Within r²SCAN+rVV10, tricarbonyl(trimethylenemethane)ruthenium adsorbed on α-cristobalite SiO2(101) with 4.9 Si-H per nm² (1.63 nm² cell) (remark: not checked against measurements) is found to have a molecular adsorption energy (negative if bound) of -0.43 eV.